{"compound": "amorphous SiO2 with 4.1×10¹⁴ OH/cm²", "system": "reaction O-H* + Hf(NMe2)4 → O-Hf(NMe2)3* + HNMe2 (Hf(NMe2)4 = tetrakis(dimethylamido)hafnium) at a full inhibitor layer of methanesulfonic acid (bound by MeSO3H + OH* → CH3SO3* + H2O; 3.4 per nm²), less one molecule per cell,, 1.45 nm² cell", "method": "ωB97M-V//r2SCAN+rVV10", "remark": "not checked against measurements; an unconfirmed saddle; one patch of a glass that a learned potential made; the slab has a lower form", "energy of the transition state with respect to the separated reactants [eV]": -0.98, "transition-state energy relative to the adsorbed state [eV]": -0.06}
{"compound": "clean Ru(0001) surface", "system": "reaction Ru(chd)(CO)3 → C9H7O3Ru* + H* (by C-H scission; Ru(chd)(CO)3 = tricarbonyl(1,3-cyclohexadiene)ruthenium) at a full inhibitor layer of pyridine (bound by pyridine → pyridine*; 2.5 per nm²), 1.57 nm² cell", "method": "r2SCAN+rVV10", "remark": "not checked against measurements; the inhibitors move aside, over an unknown barrier", "energy of the transition state with respect to the separated reactants [eV]": 0.97, "transition-state energy relative to the adsorbed state [eV]": 1.69, "change in transition-state energy due to the inhibitor (inhibited − uninhibited, most favorable site on each) [eV]": 3.95}